DFT results

Q: What does rev-vdW-DF2//r2SCAN+rVV10 give for the reaction Hf(OCH3)3* + F* → Hf vacancy + HfF(OCH3)3(g) at a top Hf atom (originally bonded to 6 F) on HfF4(100) (1.52 nm² cell) (remark: not checked against measurements; a state may be metastable)?
A: The desorption energy of the etch product is 3.34 eV.

Q: What does r2SCAN+rVV10 give for the reaction AlCl3(PMe3)2* + 3 H* (on O) → Al vacancy holding 3 H + AlCl3(PMe3)2(g) at a top Al atom (originally bonded to 3 O) on clean α-Al₂O₃(0001) surface (surface unit cell of 1.37 nm²) (remark: not checked against measurements; a state may be metastable)?
A: The desorption energy of the etch product is 2.32 eV.

Task: estimate the ωB97M-V//r2SCAN+rVV10 result for the reaction Ni(CO)* + 2 Cl* → Ni vacancy + NiCl2(CO)(g) at a top Ni atom (originally bonded to 5 Cl) on NiCl₂ (101̄4) (surface unit cell of 1.44 nm²) (remark: not checked against measurements; another spin state is close in energy).
Answer: desorption energy of the etch product 3.51 eV

Task: estimate the r2SCAN+rVV10 result for the reaction Ga(CH3CN)2* + 3 F* → Ga vacancy + GaF3(CH3CN)2(g) at a top Ga atom (originally bonded to 3 F and 2 O) on fluorinated β-Ga2O3(010), with 11.6 F per nm² (1.37 nm² cell) (remark: not checked against measurements; a state may be metastable; the surface is metastable, as it has a lower form).
Answer: desorption energy of the etch product 5.19 eV

Q: What does ωB97M-V//r2SCAN+rVV10 give for the reaction Zr* + 4 F* → Zr vacancy + ZrF4(g) at a top Zr atom (originally bonded to 6 F) on β-ZrF4(-111) (1.80 nm² cell) (remark: not checked against measurements)?
A: The desorption energy of the etch product is 2.74 eV.

Task: estimate the r2SCAN+rVV10 result for the reaction Hf(acac)3* + F* → Hf vacancy + HfF(acac)3(g) at a top Hf atom (originally bonded to already come out onto the surface, 6.3 Å from its site, and has 6 F) on fluorinated (1̄11) facet of m-HfO₂ carrying 18.3 F per square nanometre (restructured surface, 1.31 nm² supercell) (remark: not checked against measurements; crowded by its periodic images; the surface has many rebuilt forms, and lower ones may exist; the surface is metastable, as it has a lower form).
Answer: desorption energy of the etch product 4.43 eV

Task: estimate the RPBE//r2SCAN+rVV10 result for the reaction Mg(PEt3)2* + 2 Cl* → Mg vacancy + MgCl2(PEt3)2(g) at a top Mg atom (originally bonded to 5 Cl) on MgCl₂ (101̄4) (surface unit cell of 1.56 nm²) (remark: not checked against measurements; a state may be metastable).
Answer: desorption energy of the etch product -0.25 eV

Task: estimate the HSE06-D3(BJ)//r2SCAN+rVV10 result for the reaction Cu(CO)* + 2 Cl* → Cu vacancy + CuCl2(CO)(g) at a top Cu atom (originally bonded to 4 Cl) on CuCl₂ (001) (surface unit cell of 1.67 nm²) (remark: not checked against measurements; a lower magnetic state may exist; an electron also moves, which the equation doesn't show; its electronic state is in doubt).
Answer: desorption energy of the etch product 1.58 eV

Task: estimate the rev-vdW-DF2//r2SCAN+rVV10 result for the reaction ZnBr2* → Zn vacancy + ZnBr2(g) at a top Zn atom (originally bonded to 4 F and 1 O) on F-terminated wurtzite ZnO(101̄0) with 11.9 F/nm² (surface unit cell of 1.34 nm²) (remark: not checked against measurements; a state may be metastable; the surface is metastable, as it has a lower form).
Answer: desorption energy of the etch product 1.92 eV

Q: What does r2SCAN+rVV10 give for the reaction Hf(HCOO)* + 3 F* → Hf vacancy + HfF3(HCOO)(g) at a top Hf atom (originally bonded to 6 F) on amorphous HfF₄ (surface unit cell of 1.39 nm²) (remark: not checked against measurements; one site of one small amorphous model)?
A: The desorption energy of the etch product is 3.55 eV.

Q: What does HSE06-D3(BJ)//r2SCAN+rVV10 give for the reaction CoH2* → Co vacancy + CoH2(g) at a top Co atom (originally bonded to 5 Cl) on CoCl₂ (101̄4) (surface unit cell of 1.49 nm²) (remark: not checked against measurements; a state may be metastable; includes a rearrangement of the surface)?
A: The desorption energy of the etch product is 2.07 eV.

Task: estimate the rev-vdW-DF2//r2SCAN+rVV10 result for the reaction La(acac)2* + F* → La vacancy + LaF(acac)2(g) at a top La atom (originally bonded to 9 F) on LaF₃ (0001) (surface unit cell of 1.33 nm²) (remark: not checked against measurements; a state may be metastable).
Answer: desorption energy of the etch product 4.57 eV

Q: What does RPBE//r2SCAN+rVV10 give for the reaction YI* + 2 F* → Y vacancy + YF2I(g) at a top Y atom (originally bonded to 8 F) on YF3(010) (1.66 nm² cell) (remark: not checked against measurements)?
A: The desorption energy of the etch product is 3.11 eV.

Task: estimate the r2SCAN+rVV10 result for the reaction HfBr* + 3 F* → Hf vacancy + HfF3Br(g) at a top Hf atom (originally bonded to 5 F and 1 O) on amorphous HfO2 with 6.7 F per nm² (1.19 nm² cell) (remark: not checked against measurements; one patch of a glass that a learned potential made; the surface is metastable, as it has a lower form).
Answer: desorption energy of the etch product 4.33 eV

Task: estimate the r2SCAN+rVV10 result for the reaction SnH* + 3 F* → Sn vacancy + SnHF3(g) at a top Sn atom (originally bonded to 5 O and 1 F) on fluorinated rutile SnO₂(110) surface with F coverage of 9.3 nm⁻² (surface unit cell of 1.29 nm²) (remark: not checked against measurements; a state may be metastable; sensitive to the slab's thickness).
Answer: desorption energy of the etch product 5.60 eV

Q: What does RPBE//r2SCAN+rVV10 give for the reaction Al(TMEDA)* + 3 F* → Al vacancy + AlF3(TMEDA)(g) (TMEDA = tetramethylethylenediamine) at a top Al atom (originally bonded to 5 F) on five-coordinate site of α-AlF₃(011̄2) (surface unit cell of 1.92 nm²) (remark: not checked against measurements)?
A: The desorption energy of the etch product is 2.14 eV.

Q: What does r2SCAN+rVV10 give for the reaction InCl3* → In vacancy + InCl3(g) at a top In atom (originally bonded to 3 O and 3 F) on fluorinated bixbyite In₂O₃(111) with 3.4 F/nm² (surface unit cell of 1.78 nm²) (remark: not checked against measurements; a state may be metastable)?
A: The desorption energy of the etch product is 5.78 eV.

Q: What does r2SCAN+rVV10 give for the reaction Ti(hfac)4* → Ti vacancy + Ti(hfac)4(g) at a top Ti atom (originally bonded to 4 O and 2 F) on fluorinated anatase TiO₂(101), with 10.3 F per nm² (surface unit cell of 1.16 nm²) (remark: not checked against measurements; crowded by its periodic images)?
A: The desorption energy of the etch product is 2.41 eV.

Q: What does RPBE//r2SCAN+rVV10 give for the reaction CuCl(PEt3)* → CuCl(PEt3)(g) at the added Cu atom (originally bonded to 3 Cu) on adatom-bearing Cu(111) (surface unit cell of 1.37 nm²) (remark: not checked against measurements)?
A: The desorption energy of the etch product is 0.17 eV.

Q: What does ωB97M-V//r2SCAN+rVV10 give for the reaction Al(Me2amd)2* + F* → Al vacancy + AlF(Me2amd)2(g) (Me2amd = N,N'-dimethylacetamidinate) at a top Al atom (originally bonded to 4 F and 2 O) on amorphous AlOF (restructured surface, 1.39 nm² supercell) (remark: not checked against measurements; a state may be metastable; one site of one small amorphous model)?
A: The desorption energy of the etch product is 4.79 eV.

Task: estimate the r2SCAN+rVV10 result for the reaction Ga(NMe2)2* + F* → Ga vacancy + GaF(NMe2)2(g) at a top Ga atom (originally bonded to 5 F) on GaF3(01-12) at its fivefold site (2.01 nm² cell) (remark: not checked against measurements; a state may be metastable).
Answer: desorption energy of the etch product 4.65 eV

Task: estimate the RPBE//r2SCAN+rVV10 result for the reaction Ag(CF3COO)* → Ag vacancy + Ag(CF3COO)(g) at a top Ag atom (originally bonded to 4 Cl) on AgCl (100) (surface unit cell of 1.81 nm²) (remark: not checked against measurements; the whole slab distorted, so it may not be the real surface).
Answer: desorption energy of the etch product 0.36 eV